DFT results

Task: estimate the ωB97X-D3(BJ) result for the gas-phase ligand exchange Ti(CH3)Cl3 + Si2H6 → TiH(CH3)Cl2 + SiH3SiH2Cl.
Answer: r_Ti–H (new bond in product 1) 1.68 Å, Mayer bond index for the Ti-H bond formed in the first product 0.97, Hirshfeld stockholder charge on the first product's titanium atom 0.47 e, Si-Cl distance (new bond, second product) 2.06 Å, Mayer bond order between the newly bonded Si and Cl atoms in the second product 1.11 and Hirshfeld partial charge on Si at the reaction center of the second product 0.25 e

Task: estimate the ωB97X-D3(BJ) result for the gas-phase ligand exchange Ti(N(CH3)2)4 + AlH3 → TiH(N(CH3)2)3 + AlH2(N(CH3)2).
Answer: r_Ti–H (new bond in product 1) 1.73 Å, Mayer bond index for the Ti-H bond formed in the first product 0.92, Hirshfeld stockholder charge on the first product's titanium atom 0.43 e, Al-N distance (new bond, second product) 1.77 Å, Mayer bond order between the newly bonded Al and N atoms in the second product 1.20 and Hirshfeld charge of the aluminum atom in the second product 0.49 e

Task: estimate the ωB97X-D3(BJ) result for the gas-phase ligand-exchange reaction TiI4 + Si2H6 → TiHI3 + SiH3SiH2I.
Answer: r_Ti–H (new bond in product 1) 1.65 Å, Mayer bond index for the Ti-H bond formed in the first product 0.97, Hirshfeld stockholder charge on the first product's titanium atom 0.24 e, Si-I distance (new bond, second product) 2.43 Å, Mayer bond order between the newly bonded Si and I atoms in the second product 1.12 and Hirshfeld partial charge on Si at the reaction center of the second product 0.19 e

Task: estimate the ωB97X-D3(BJ) result for gaseous TiHCl3 (name: trichlorohydridotitanium).
Answer: Ti–H distance 1.648 Å, Ti(center)–Cl(ligand) distance 2.160 Å, Cl–Ti–Cl interatomic angle 115 deg and Cl–Ti–H angle 103 deg

Task: estimate the ωB97X-D3(BJ) result for gaseous TiH(NHMe)3 (name: hydridotris(methylamido)titanium).
Answer: Ti(center)–H(ligand) distance 1.720 Å, Ti(center)–N(ligand) distance 1.878 Å, H–Ti–N angle 106 deg, smallest angle subtended at titanium by two bonded nitrogen atoms 112 deg and maximum bond angle θ(N-Ti-N) 113 deg